{"compound": "orthorhombic Pd₆Ti₂HfZr₃", "space_group": "Cmmm", "method": "HSE", "ΔEf [eV/atom]": -0.66}
{"compound": "tetragonal ordered In₀.₈Al₀.₂As", "space_group": "I4̄", "system": "(100) face, 14.2 Å slab", "method": "BEEF-vdW", "E_vac − E_VBM [eV]": 4.82}